DFT results

| crystal | case | theory | remark | integrated IR absorption intensity per cell, polarised along the surface normal [km/mol] |
|---|---|---|---|---|
| α-cristobalite SiO2(101) with 4.9 single silanols per nm² | band of the rock of CH3 bonded to N (the lower in wavenumber of 2 such; 4 modes per cell) at the reacting site after the step O-H* + Hf(NEtMe)4 → O-Hf(NEtMe)3* + HNEtMe, 1.6 nm² cell | rev-vdW-DF2 | not checked against measurements; the product may have lower forms | 22 |